Calculated properties

Within r²SCAN, an O atom (neighbours Ga at 1.87 Å (which has 4 O), In at 2.12 Å (4 O), In at 2.13 Å (5 O); 2.5 Å from the defect) at an O vacancy (charge +1; the missing O was bonded to 3 In and 1 Zn; nearest metals In at 1.8 Å, Zn at 1.9 Å, In at 2.5 Å, In at 2.6 Å and Ga at 3.5 Å) in InGaZnO4 (amorphous) (remark: a learned potential made the glass; this form is never the stable one in HSE06) is found to have a l = 0 component of the spin population in the atom's PAW augmentation sphere of 0.006 electrons and an α minus β p-electron population in the atom's PAW sphere of 0.066 electrons.